Computed values

Calculations on MgRb$_2$Cl$_2$Br$_2$ [I4/mmm] with DFT (PBEsol) yield an electron band mass of 0.36 m₀.
Calculations on GaAl$_3$Mg$_2$Te$_8$ [C2] with DFT (r2SCAN) yield an electron band mass of 0.45 m₀.
Calculations on GaAlSe$_2$ [Cm] with DFT (LDA) (remark: doubtful) yield an electron band mass of 0.38 m₀.
With DFT (PBEsol), we obtain for Pb$_2$Ge$_8$SeS$_3$Te$_6$ [Cm] (remark: doubtful) an electron band mass of 0.22 m₀.
Calculations on ZrHfSe$_4$I$_4$ [P1] with BEEF-vdW yield an electron band mass of 1.74 m₀.
Calculations on a sheet of Ge2SnF8 [C2/m] (3 layers) with optB88-vdW yield an electron band mass of 1.06 m₀.
Calculations on Ti$_2$HfLa$_4$O$_{12}$ [R$\bar{3}$] with DFT (PBEsol) yield an electron band mass of 1.69 m₀.
Calculations on GaAlSSe2 [Cc] with DFT (PBEsol) yield an electron band mass of 0.21 m₀.
Calculations on SrPb4Se5 [Immm] with GLLB-SC (remark: doubtful) yield an electron band mass of 0.41 m₀.
Calculations on ScSbSeTe$_2$ [C2/m] with HSE06+D3 yield an electron band mass of 0.50 m₀.
With DFT (r2SCAN), we obtain for In$_3$TlSc$_4$Se$_8$ [R$\bar{3}$m] (remark: doubtful) an electron band mass of 0.77 m₀.
Calculations on PtTeSeS$_3$ [P$\bar{1}$] with AK13 yield an electron band mass of 0.49 m₀.
Calculations on Mo$_2$O$_2$ICl$_7$ [P1] with vdW-DF-C09 yield an electron band mass of 1.11 m₀.
Calculations on Zn5Cd3S2Se4Te2 [Cm] with DFT (PBEsol) yield an electron band mass of 0.08 m₀.
With DFT (LDA), we obtain for Li$_2$ZnGeO$_4$ (lithium zinc germanate) [Pmn2$_1$] an electron band mass of 0.38 m₀.
Calculations on Al$_2$CaB$_2$O$_7$ [R$\bar{3}$c] with DFT (PBEsol) yield an electron band mass of 0.54 m₀.